compound & case & functional & remark & average bond length in cation layer 1 from the positive polar surface [angstrom] & average bond length in cation layer 2 from the positive polar surface [angstrom] & average bond length in cation layer 3 from the positive polar surface [angstrom] & average bond length in cation layer 4 from the positive polar surface [angstrom] & average bond length in cation layer 5 from the positive polar surface [angstrom] & average bond length in cation layer 6 from the positive polar surface [angstrom] \\
\hline
a free-standing (101) film of 8 cation layers cut from polar orthorhombic (Pca21) HfO2 & polar axis c, with 1 × (O replaced by N on the positive face and O replaced by F on the negative face) per 36 Å² cell & r2SCAN+rVV10 & not checked against measurements & 2.046 & 2.122 & 2.142 & 2.129 & 2.127 & 2.129 \\